Simulation summary

harmonic transition-state theory on r²SCAN+rVV10//rev-vdW-DF2 run on HCOOH* → COOH* + H* on Cp-precovered Rh(111) (1.3 Cp/nm²), slab area 1.57 × 10⁻¹⁴ cm² per cell (remark: the same calculation in rev-vdW-DF2 missed its lab check on clean surfaces' barriers; any barrier to entering the layer is left out; the slab's lower magnetic state isn't used) finished: log₁₀ of the reaction probability per gas-surface collision at 300 °C, without blocking by the layer = 0.0
harmonic transition-state theory on rev-vdW-DF2 run on splitting of surface-bound SiH4 into adsorbed SiH3 and one hydrogen adatom on the silicon-terminated (112) face of tetragonal WSi2 precovered with 8.0 chlorine atoms per square nanometer, slab area 1.24 × 10⁻¹⁴ cm² per cell (remark: this method missed its lab check on clean surfaces' barriers; the layer has a lower arrangement that the search missed; the surface itself rearranges; counts from the reactant's rearranged layer; may include a further rebuilding of the surface) finished: log₁₀ of the reaction probability per gas-surface collision at 300 °C, without blocking by the layer = -15.4
harmonic transition-state theory on RPBE//rev-vdW-DF2 run on reaction HI* → H* + I* on Ru(0001) precovered with 1.3 hfac per nm², 1.59 nm² cell, hfac: hexafluoroacetylacetonate (remark: any barrier to entering the layer is left out; the saddle is mainly another motion than the bond's breaking) finished: log₁₀ of the reaction probability per gas-surface collision at 300 °C, without blocking by the layer = -1.2
harmonic transition-state theory on RPBE//rev-vdW-DF2 run on conversion of adsorbed SiH4 to adsorbed SiH3 plus adsorbed hydrogen on Ir(211) covered beforehand by 1.6 hfac per nm², 1.82 nm² cell, hfac: hexafluoroacetylacetonate (remark: the saddle is mainly another motion than the bond's breaking; may be too fast, as any rise to the separated fragments isn't counted; a reactant or product has no intact minimum) finished: log₁₀ of the reaction probability per gas-surface collision at 300 °C, without blocking by the layer = -11.1
harmonic transition-state theory on rev-vdW-DF2 run on reaction Mo(CH2CHCH2)Cp(CO)2* → Mo(cyclo[CCHCHCHCH])(CH2CHCH2)(CO)2* + H* on Mo(321) precovered with 1.8 (Cp) per nm², slab area 1.67 × 10⁻¹⁴ cm² per cell (remark: this method missed its lab check on clean surfaces' barriers; may be too fast, as any rise to the separated fragments isn't counted) finished: log₁₀ of the reaction probability per gas-surface collision at 300 °C, without blocking by the layer = 0.0
harmonic transition-state theory on RPBE//rev-vdW-DF2 run on RhCl(CO)2* dissociation to Rh(CO)2* and Cl* on the Al/Rh-terminated RhAl(110) surface with 15.8 preadsorbed Rh atoms per nm², slab area 1.01 × 10⁻¹⁴ cm² per cell (remark: may be too fast, as any rise to the separated fragments isn't counted) finished: base-10 logarithm of the reactive sticking coefficient at 300 °C = 0.0
harmonic transition-state theory on RPBE//rev-vdW-DF2 run on the reaction Co(tmeda)Cl2* → Co(tmeda)Cl* + Cl* on Si-terminated CoSi2(111) precovered with 5.4 CH3 per nm², 1.49 nm² cell, tmeda: tetramethylethylenediamine (remark: the surface itself rearranges; the barrier may be too low, as DFT didn't follow the whole path; any barrier to entering the layer is left out; may be too fast, as any rise to the separated fragments isn't counted) finished: log₁₀ of the reaction probability per gas-surface collision at 300 °C, without blocking by the layer = -7.0
harmonic transition-state theory on optB88-vdW//rev-vdW-DF2 run on SiH3N(CH3)2(ads) → SiH2N(CH3)2(ads) + H(ads) on Si-terminated IrSi(011), axes b < a < c, at an Ir precoverage of 19.1 nm⁻², slab area 1.57 × 10⁻¹⁴ cm² per cell (remark: the same calculation in rev-vdW-DF2 missed its lab check on clean surfaces' barriers; the saddle is mainly another motion than the bond's breaking; may be too fast, as any rise to the separated fragments isn't counted) finished: base-10 logarithm of the reactive sticking coefficient at 300 °C = 0.0
harmonic transition-state theory on r²SCAN+rVV10//rev-vdW-DF2 run on the reaction SiH2I2* → SiH2I* + I* on Si-terminated TaSi2(10-12) precovered with 7.9 CH3O per nm², 1.53 nm² cell (remark: the same calculation in rev-vdW-DF2 missed its lab check on clean surfaces' barriers; the layer has a lower arrangement that the search missed; the surface itself rearranges; counts from the reactant's rearranged layer; the top may be too high, as its layer is in a higher form than the reactant's; the search may have missed a lower arrangement of the layer; may include a further rebuilding of the surface; the barrier may be far too high, as the top wasn't joined to the reactant; no saddle, as the path falls straight to the products; further bonds break past the saddle) finished: log₁₀ of the reaction probability per gas-surface collision at 300 °C, without blocking by the layer = -12.7
harmonic transition-state theory on optB88-vdW//rev-vdW-DF2 run on dissociation of adsorbed SiCl4 into adsorbed SiCl3 and Cl on the F-covered, Si-terminated Mo3Si(110) surface (14.8 F nm⁻²), slab area 1.35 × 10⁻¹⁴ cm² per cell (remark: the same calculation in rev-vdW-DF2 missed its lab check on clean surfaces' barriers; the layer has a lower arrangement that the search missed; the barrier may be too high, as the path starts above the reactants' lowest state; the surface itself rearranges; the layer rearranges into a higher form than its reference, and a lower one may exist; may include a further rebuilding of the surface; no saddle was found on the path) finished: log₁₀ of the reaction probability per gas-surface collision at 300 °C, without blocking by the layer = -18.3
harmonic transition-state theory on optB88-vdW//rev-vdW-DF2 run on the reaction CoCp(CO)2* → CoCp(CO)* + CO* on Co/Si-terminated CoSi(100) precovered with 20.5 Co per nm², 1.56 nm² cell (remark: the same calculation in rev-vdW-DF2 missed its lab check on clean surfaces' barriers; no saddle was found on the path; may be too fast, as any rise to the separated fragments isn't counted) finished: base-10 logarithm of the reactive sticking coefficient at 300 °C = 0.0
harmonic transition-state theory on rev-vdW-DF2 run on dissociation of adsorbed SiH2I2 into adsorbed SiHI2 and H on the I-covered, Si-terminated NbSi2(10-12) surface (5.2 I nm⁻²), slab area 1.53 × 10⁻¹⁴ cm² per cell (remark: this method missed its lab check on clean surfaces' barriers; the surface itself rearranges; any barrier to entering the layer is left out) finished: log₁₀ of the reaction probability per gas-surface collision at 300 °C, without blocking by the layer = -4.5
harmonic transition-state theory on r²SCAN+rVV10//rev-vdW-DF2 run on Si2H6* → SiH3SiH2* + H* step on NiSi(111) with Ni/Si termination and a dmap precoverage of 1.9 nm⁻², 1.54 nm² cell, dmap: 1-dimethylamino-2-propoxide (remark: the same calculation in rev-vdW-DF2 missed its lab check on clean surfaces' barriers; the layer has a lower arrangement that the search missed; the surface itself rearranges) finished: log₁₀ of the reaction probability per gas-surface collision at 300 °C, without blocking by the layer = -0.1
harmonic transition-state theory on r²SCAN+rVV10//rev-vdW-DF2 run on the reaction Ni(CH2CHCH2)(Cp)* → Ni(cyclo[CCHCHCHCH])(CH2CHCH2)* + H* on Ni-terminated δ-Ni2Si(100) (axes b < a < c) precovered with 5.7 CH3 per nm², 1.05 nm² cell (remark: the same calculation in rev-vdW-DF2 missed its lab check on clean surfaces' barriers; the layer rearranges into a higher form than its reference, and a lower one may exist; the barrier may be too low, as DFT didn't follow the whole path; any barrier to entering the layer is left out; may be too fast, as any rise to the separated fragments isn't counted) finished: log₁₀ of the reaction probability per gas-surface collision at 300 °C, without blocking by the layer = -2.7
harmonic transition-state theory on RPBE//rev-vdW-DF2 run on reaction Ni(tmeda)Cl2* → Ni(tmeda)Cl* + Cl* on Al/Ni-terminated NiAl(110) precovered with 21.9 Ni per nm², 1.64 nm² cell, tmeda: tetramethylethylenediamine (remark: may include the slab's own magnetism; may be too fast, as any rise to the separated fragments isn't counted; may be bound too weakly, as this method favours another spin; further bonds break past the saddle) finished: base-10 logarithm of the reactive sticking coefficient at 300 °C = 0.0
harmonic transition-state theory on RPBE//rev-vdW-DF2 run on reaction Ru(chd)(CO)3* → Ru(chd)(CO)2* + CO* on Al-terminated RuAl(100) precovered with 14.9 Al per nm², 1.61 nm² cell, chd: 1,3-cyclohexadiene (remark: the saddle has no imaginary mode on a rigid slab; the layer is metastable; may be too fast, as any rise to the separated fragments isn't counted) finished: base-10 logarithm of the reactive sticking coefficient at 300 °C = -18.2
harmonic transition-state theory on r²SCAN+rVV10//rev-vdW-DF2 run on reaction SiH3N(CH3)2* → SiH2N(CH3)2* + H* on Si-terminated PtSi(011) (axes b < a < c) precovered with 3.8 N(CH3)2 per nm², slab area 1.58 × 10⁻¹⁴ cm² per cell (remark: the same calculation in rev-vdW-DF2 missed its lab check on clean surfaces' barriers; any barrier to entering the layer is left out; may be too fast, as any rise to the separated fragments isn't counted) finished: log₁₀ of the reaction probability per gas-surface collision at 300 °C, without blocking by the layer = -2.6
harmonic transition-state theory on rev-vdW-DF2 run on reaction Ti(CH3CH(CH3)O)4* → Ti(CH3CH(CH3)O)3(CH3C(CH3)O)* + H* on Si-terminated C54-TiSi2(111) precovered with 13.2 H per nm², slab area 1.82 × 10⁻¹⁴ cm² per cell (remark: this method missed its lab check on clean surfaces' barriers; the layer has a lower arrangement that the search missed; the surface itself rearranges; the layer rearranges into a higher form than its reference, and a lower one may exist; the search may have missed a lower arrangement of the layer; may include a further rebuilding of the surface; may be too fast, as any rise to the separated fragments isn't counted) finished: log₁₀ of the reaction probability per gas-surface collision at 300 °C, without blocking by the layer = -5.2
harmonic transition-state theory on r²SCAN+rVV10//rev-vdW-DF2 run on reaction Sc(Me-amd)Cp2* → Sc(Me-amd)(Cp)* + (Cp)* on Al/Sc-terminated Al3Sc(111) precovered with 10.3 Sc per nm², 2.03 nm² cell, Me-amd: N,N'-dimethylacetamidinate (remark: the same calculation in rev-vdW-DF2 missed its lab check on clean surfaces' barriers; the path may rise further; only an estimate, as no saddle converged; may be too fast, as any rise to the separated fragments isn't counted) finished: base-10 logarithm of the reactive sticking coefficient at 300 °C = 0.0